Computed values

According to PBEsol, Al3WNb2 [#166] has a density of states within about 0.2 eV of the Fermi level of 0.631 states/eV per atom, a shear modulus (Hill average) of 94.08 GPa, a Young's modulus (Hill average) of 239.9 GPa, an elastic constant C11 of 288.6 GPa, an elastic constant C12 of 126.7 GPa and an elastic constant C13 of 113.2 GPa.
According to LDA, ReV2 [#164] has a density of states within about 0.2 eV of the Fermi level of 0.584 states/eV per atom and a mean Fermi velocity of 5.473 10⁵ m/s.
According to vdW-DF3-opt2, Nb6CN2 [#149] has a density of states within about 0.2 eV of the Fermi level of 0.341 states/eV per atom.
According to LDA, GaCd2Ag [#160] (at the lattice parameters of AgZn2Ga) has a density of states within about 0.2 eV of the Fermi level of 0.245 states/eV per atom and a mean Fermi velocity of 10.67 10⁵ m/s.
According to HSEsol, ordered W0.75Mo0.25 [#223] has a density of states within about 0.2 eV of the Fermi level of 0.192 states/eV per atom.
According to LDA, ZnIrTa [#44] (at the lattice parameters of TaIrAu) has a density of states within about 0.2 eV of the Fermi level of 0.767 states/eV per atom and a mean Fermi velocity of 3.544 10⁵ m/s.
At the HSE06 level, FeCr3Mo2 [#166] (under uniaxial strain of -1.5% in the [11-20] direction) shows a density of states within about 0.2 eV of the Fermi level of 0.703 states/eV per atom, an energy relative to the unstrained cell of 2.105 meV/atom and a uniaxial stress, positive in tension of -3.696 GPa.
According to AM05, Cd3SrO4 [#221] (at the lattice parameters of SrCa3O4) has a density of states within about 0.2 eV of the Fermi level of 0.190 states/eV per atom.
At the PBEsol level, Cu2AgBr4 [#82] (at the lattice parameters of AgCu2I4) shows a density of states within about 0.2 eV of the Fermi level of 1.128 states/eV per atom.
According to LDA, Fe5Hf [#216] (under uniaxial strain of +1.2% in the [110] direction) has a density of states within about 0.2 eV of the Fermi level of 0.989 states/eV per atom, a spin polarisation near the Fermi level of -24.04 % and a largest spin moment on one atom of 2.764 μB.
At the r²SCAN level, CuAu2AsS4 [I-42m] shows a density of states within about 0.2 eV of the Fermi level of 0.108 states/eV per atom.
According to r²SCAN, AgScY [#107] has a density of states within about 0.2 eV of the Fermi level of 1.635 states/eV per atom, a mean Fermi velocity of 2.002 10⁵ m/s, a Drude plasma energy (mean over directions) of 2.948 eV, a Drude plasma energy (in the basal plane) of 3.188 eV, a Drude plasma energy (along c) of 2.394 eV and a resistivity times mean free path, ρλ (mean over directions) of 12.79 10⁻¹⁶ Ω m².